Calculated properties

[DFT-r2SCAN] LiBeN (lithium beryllium nitride) in P4/nmm: elastic shear modulus = 89 GPa, Young modulus = 219 GPa